formula; functional; remark; resistance–area product (RA) [fΩ m²]; mean electron reflection probability [%]; ballistic Landauer conductance per unit area [×10¹⁵ S/m²]
the Σ3 (111)[1-10] symmetric tilt grain boundary (coherent twin) in fcc Rh; r2SCAN + Landauer transport; this method missed its lab check; 0.0735; 14.0; 1.903
(411) TB in C11b WSi2; r2SCAN + Landauer transport; "this method missed its lab check on pure metals' clean boundaries; sensitive to the cell, as the crystal has few channels"; 26.2; 77.7; 0.02969